First-principles data

| crystal | space group | functional | result |
|---|---|---|---|
| KSrP | R3̄m | PET-OMat-S (machine-learned potential) | shear modulus (Hill average) 13.58 GPa; Young's modulus (Hill average) 34.62 GPa; elastic constant C11 41.77 GPa; elastic constant C12 16.68 GPa; elastic constant C13 16.42 GPa; elastic constant C33 48.10 GPa |
| YCd₂ | P6/mmm | GGA-PBEsol | resistivity times mean free path, ρλ (in the basal plane) 14.94 10⁻¹⁶ Ω m²; resistivity times mean free path, ρλ (along c) 7.458 10⁻¹⁶ Ω m² |